Calculated properties

LDA on r2SCAN+rVV10 geometries run on a free-standing (0001) film of 6 cation layers cut from wurtzite (P63mc) GaN, 2×2 cell, with 1 × (NH2⁻ added on the positive face and H⁺ added on the negative face) per 35 Å² cell (remark: not checked against measurements; unsure, as the film's gap is nearly or fully closed in r2SCAN+rVV10; without spin, though a triplet is lower in r2SCAN+rVV10; it may have no barrier to the lower form; sensitive to the arrangement of H; only metastable) finished: vacuum level offset ΔE_vac (positive polar face minus negative polar face) = -2.49 eV
LDA on r2SCAN+rVV10 geometries run on freestanding (101)-oriented HfO2 thin film 4 cation layers thick, cut from the ferroelectric orthorhombic Pca2_1 phase, polar axis along c, clean surfaces (remark: not checked against measurements; it may have no barrier to the lower form; only metastable) finished: vacuum level offset ΔE_vac (positive polar face minus negative polar face) = -1.04 eV
r2SCAN+rVV10 run on freestanding (011)-oriented Hf0.5Zr0.5O2 thin film 8 cation layers thick, cut from the ferroelectric orthorhombic Pca2_1 phase, polar c axis, alternating Hf/Zr planes, 3 × (O → 2 F) per 37 Å² surface cell on each side (remark: not checked against measurements) finished: vacuum level offset ΔE_vac (positive polar face minus negative polar face) = -0.36 eV